Calculated properties

- Sb-for-Ta substitution in amorphous Ni$_{50}$Ta$_{50}$, site average: r2SCAN (remark: this method missed its lab check; a learned potential made the glass; only 2 sites gave a value; sites were chosen for an easy hop of the host's atom) difference in vacancy-mediated diffusion activation energy from Ta self-diffusion, taken as barrier difference less vacancy binding energy -0.36 eV